Computed values

* underdense amorphous InGaZnO4 of density 4.75 g/cm³, O atom (bonded to 1 In and 2 Ga; 3.19 Å from the defect) at interstitial H (charge -1; as H on metal; nearest metals Zn at 1.7 Å, In at 2.2 Å, In at 2.2 Å, Ga at 2.9 Å and In at 3.3 Å): DFT-r2SCAN (remark: such values missed their lab check; a learned potential made the glass; usually not the lowest form at this charge; includes a lasting rearrangement of the glass) ¹⁷O quadrupole coupling constant (C_Q) 3.68 MHz, EFG asymmetry parameter η 0.49
* H/Si(001)-(2×1) (fully covered apart from the reacting sites), band of the symmetric Si-H stretch of SiH3 bonded to Si (one mode per cell) at the reacting site after the step Si2H6(g) → Si2H5* + H* (at the two atoms of one dimer (bare Si and bare Ge)), 2.4 nm² cell: rev-vdW-DF2 (remark: not checked against measurements; the product may have lower forms) out-of-plane IR intensity per cell 0.1 km/mol
* the second transition state in the aqueous oxidation of the Si-Si bond of SiH(SiH3)F-SiH3 (a cluster model of silicon) by peracetic acid, 3 further explicit waters, etchant at 1 mol/L, multistep oxidation; at this point: Si-O forms, Si-Si breaks, O-O breaks and 2 H transfers: ωB97M-V/SMD//B3LYP-D4 Si-Si WBO (bond to leaving group) 0.72, IAO atomic charge at the Si centre 0.88 e, IAO charge on the leaving Si 0.37 e
* ferroelectric orthorhombic hafnium dioxide, H_i-H_i associate, charge 0, C1 symmetry, local vibrational mode: the 2nd highest of 4, a rattling of H2 mixed with its rotation, which is far from harmonic: HSE06 at r2SCAN's lattice harmonic frequency ω 1211 cm⁻¹
* α-cristobalite SiO2(101) surface with 4.9 single silanols/nm², etch step (*O)3Si(CF3) + HF(g) → (*O)2SiF(CF3) + *OH (HF breaking the Si-O back bond), 1.63 nm² cell: RPBE//r2SCAN+rVV10 (remark: r2SCAN+rVV10 missed its lab check on barriers) forward barrier from the adsorbed state 1.50 eV, transition-state energy relative to the separated reactants 1.27 eV, backward barrier 1.37 eV
* Mo(110) with 0.9×10¹⁴ cm⁻² F adsorbed on the terrace, etch step *MoO + *F → MoOF(g) (the Mo is an adatom, and takes F from the terrace), 1.12 nm² cell: rev-vdW-DF2//r2SCAN+rVV10 (remark: not checked against measurements) ΔE_rxn before desorption of the products -0.37 eV, reaction energy to the adsorbed product in its lowest form found -0.54 eV
* hexagonal Ru (elemental ruthenium) (space group P6_3/mmc), Ga solute–vacancy exchange jump into a neighboring Ru site, 2.7 Å jump with fractional vector 1, 1, 0: DFT-PBEsol (remark: not checked against measurements) migration energy Em 0.74 eV
* amorphous Si3N4, surface groups: 4.3 NH2/nm² + 4.3 NH/nm², reaction C3H7Cl2Si* + H* → C3H8 + Cl2Si* at a full inhibitor layer of trichloro(propyl)silane (bound by Si(nPr)Cl3 + H* → SiC3H7Cl2* + HCl; 2.6 per nm²), 1.16 nm² cell: ωB97M-V//r2SCAN+rVV10 (remark: r2SCAN+rVV10 missed its lab check on layers' densities and losses; its edge-sharing tetrahedra may be unusually reactive; one patch of a glass that a learned potential made; the slab has a lower form) activation energy Ea 3.52 eV, E_rxn, adsorbed final state 0.58 eV, reaction energy including product desorption 0.69 eV, desorption energy of the gaseous by-product 0.11 eV
* trisilylamine adsorbed on bare α-Al2O3(0001), coverage 0.73 per nm², reacted: split into Si3NH8 (on Al and O) and H (on Al), 1 Si-H bond opened: r2SCAN+rVV10 (remark: not checked against measurements; other products may be lower) adsorption energy with surface reaction, referenced to the gas-phase molecule (exothermic negative) -2.51 eV